gas-phase dissociative electron attachment e⁻ + SiCl2(NCMe) → SiCl(NCMe) + Cl⁻, NCMe: acetonitrile | CCSD(T)//ωB97X-D3(BJ) (remark: not checked against measurements) | reaction threshold energy from thermochemistry at 0 K 0.62 eV
gas-phase dissociative electron attachment e⁻ + SnMe4 → SnMe3 + CH3⁻ | CCSD(T)//ωB97X-D3(BJ) (remark: not checked against measurements) | reaction threshold energy from thermochemistry at 0 K 2.96 eV
gas-phase dissociative electron attachment e⁻ + Ga(allyl) → Ga⁻ + allyl | CCSD(T)//ωB97X-D3(BJ) (remark: not checked against measurements; an atom's spin-orbit lowering may be too small) | reaction threshold energy from thermochemistry at 0 K 2.02 eV
gas-phase dissociative ionization e⁻ + AlMe2Ph → AlMe2⁺ + Ph + 2 e⁻ | ωB97M-V//ωB97X-D3(BJ) (remark: not checked against measurements) | reaction threshold energy from thermochemistry at 0 K 10.12 eV
gas-phase DEA pathway of VO(NH₂)₂ with VO(NH₂)⁻ as the ionic fragment and NH₂ as the neutral fragment | r²SCAN-D4//ωB97X-D3(BJ) (remark: not checked against measurements) | reaction threshold energy from thermochemistry at 0 K 2.93 eV
gas-phase dissociative electron attachment e⁻ + Cu(acac)(CNMe) → Cu(CNMe)⁻ (as loosely held pieces) + acac, CNMe: methyl isocyanide, acac: acetylacetonato | ωB97M-V//ωB97X-D3(BJ) (remark: not checked against measurements) | reaction threshold energy from thermochemistry at 0 K 3.53 eV
HOCH⁺ formation from gas-phase HCOOH (e⁻ + HCOOH → HOCH⁺ + O + 2e⁻), parent molecule: formic acid | B2GP-PLYP-D3(BJ)//ωB97X-D3(BJ) (remark: this method's mean absolute error is over its lab check's limit) | reaction threshold energy from thermochemistry at 0 K 16.26 eV
gas-phase dissociative electron attachment e⁻ + AlCl(NMe2)2 → Al(NMe2)2 + Cl⁻ | B2GP-PLYP-D3(BJ)//ωB97X-D3(BJ) (remark: not checked against measurements) | reaction threshold energy from thermochemistry at 0 K 1.70 eV
the gas-phase dissociative electron attachment e⁻ + TiMe3 → TiMe2⁻ + CH3 | ωB97M-V//ωB97X-D3(BJ) (remark: not checked against measurements; spin-contaminated) | reaction threshold energy from thermochemistry at 0 K 2.20 eV
gas-phase dissociative electron attachment e⁻ + RhCp(CO)(PF3) → RhCp(CO)⁻ + PF3 | B2GP-PLYP-D3(BJ)//ωB97X-D3(BJ) (remark: not checked against measurements) | reaction threshold energy from thermochemistry at 0 K 1.00 eV
dissociative electron attachment to gas-phase NbFCl yielding NbF⁻ + Cl | ωB97M-V//ωB97X-D3(BJ) (remark: not checked against measurements; a ground state's spin is unsure) | reaction threshold energy from thermochemistry at 0 K 4.17 eV
gas-phase EI fragmentation pathway Zr(NH₂)₄ + e⁻ → [Zr(NH₂)₃]⁺ + NH₂ + 2e⁻ | PBE0-D3(BJ)//ωB97X-D3(BJ) (remark: not checked against measurements) | reaction threshold energy from thermochemistry at 0 K 9.82 eV
SiH₃⁺ + Mg(SiH₃) + 2e⁻ fragmentation channel of gas-phase Mg(SiH₃)₂ under electron impact | ωB97M-V//ωB97X-D3(BJ) (remark: not checked against measurements) | reaction threshold energy from thermochemistry at 0 K 10.53 eV
S⁻ production by DEA to gas-phase MoOS₂ with MoOS as the neutral fragment | CCSD(T)//ωB97X-D3(BJ) (remark: not checked against measurements; some of this molecule's thresholds have a large triples correction) | reaction threshold energy from thermochemistry at 0 K 2.26 eV
gas-phase dissociative ionization e⁻ + RhMe(CO)3 → RhMe(CO)2⁺ + CO + 2 e⁻ | r²SCAN-D4//ωB97X-D3(BJ) (remark: not checked against measurements) | reaction threshold energy from thermochemistry at 0 K 9.68 eV
the gas-phase dissociative ionization e⁻ + SiMeI2 → SiMeI + I⁺ + 2 e⁻ | CCSD(T)//ωB97X-D3(BJ) (remark: not checked against measurements) | reaction threshold energy from thermochemistry at 0 K 12.09 eV
gas-phase dissociative ionization e⁻ + ZnMe(CH2Ph) → Zn(CH2Ph)⁺ + CH3 + 2 e⁻ | ωB97M-V//ωB97X-D3(BJ) (remark: not checked against measurements) | reaction threshold energy from thermochemistry at 0 K 9.90 eV
F⁻ production by DEA to gas-phase NbFCl with NbCl as the neutral fragment | PBE0-D3(BJ)//ωB97X-D3(BJ) (remark: not checked against measurements) | reaction threshold energy from thermochemistry at 0 K 3.06 eV
the gas-phase ion-pair formation e⁻ + Mg(vinyl)Cl → Mg(vinyl)⁺ + Cl⁻ + e⁻ | r²SCAN-D4//ωB97X-D3(BJ) (remark: not checked against measurements) | reaction threshold energy from thermochemistry at 0 K 8.04 eV
the gas-phase dissociative electron attachment e⁻ + Fe(CO)4(SMe2) → Fe(CO)4⁻ + Me2S | ωB97M-V//ωB97X-D3(BJ) (remark: not checked against measurements; the double hybrid and the other functionals disagree) | reaction threshold energy from thermochemistry at 0 K -0.87 eV
gas-phase dissociative ionization e⁻ + Ir(NMe2)2 → Ir(NMe2)⁺ + NMe2 + 2 e⁻ | B2GP-PLYP-D3(BJ)//ωB97X-D3(BJ) (remark: not checked against measurements; a ground state's spin is unsure) | reaction threshold energy from thermochemistry at 0 K 10.69 eV
gas-phase ion-pair formation e⁻ + AlF3(SMe2) → AlF2(SMe2)⁺ + F⁻ + e⁻ | PBE0-D3(BJ)//ωB97X-D3(BJ) (remark: not checked against measurements) | reaction threshold energy from thermochemistry at 0 K 9.72 eV
gas-phase dissociative ionization e⁻ + Sn(iPr)(NMe2) → Sn(iPr)⁺ + NMe2 + 2 e⁻ | PBE0-D3(BJ)//ωB97X-D3(BJ) (remark: not checked against measurements) | reaction threshold energy from thermochemistry at 0 K 9.18 eV
the gas-phase dissociative electron attachment e⁻ + Hf(SH)2 → Hf(SH) + SH⁻ | PBE0-D3(BJ)//ωB97X-D3(BJ) (remark: not checked against measurements) | reaction threshold energy from thermochemistry at 0 K 1.90 eV